Calculated properties

compound & case & theory & closest H(ads)–Mo(surf) contact [Å] \\
\hline
atomic H adsorbed on Mo(110) precovered with 1.1 PhEt per nm² & 1.75 nm² cell, PhEt: ethylbenzene & rev-vdW-DF2 & 1.94 \\